Compound; Symmetry; Case; Method; Remark; Lowest zone-center optical phonon frequency (negative if imaginary) [cm^-1]
Mo4SSe5Te2; Pm; -; PET-OMAD-S+D3(BJ) (machine-learned potential); -; 33.40
zinc-blende CdTe; -; under biaxial strain of +0.75% in the (001) plane; PET-OMAD-S (machine-learned potential); -; 141.4
SiGe; P1; at 5 GPa; SevenNet-0 (machine-learned potential); doubtful; 77.82
orthorhombic FeS2; -; -; PET-MAD-S 1.6+D3(BJ) (machine-learned potential); -; 201.3
Ga2Th; I41/amd; under biaxial strain of +1.6% in the (001) plane; MACE-MPA-0 (machine-learned potential); -; 54.42
YSc2N3; P-3m1; -0.8% uniaxial strain along [1-100]; DFT-PBE; -; 143.3
S; P3221; -; PET-MAD-S 1.6 (machine-learned potential); doubtful: it relaxed to a cell whose proportions differ from the given one's by over 8%; 93.26
wurtzite SeZn; P63mc; -; Stillinger-Weber (force field); -; 77.05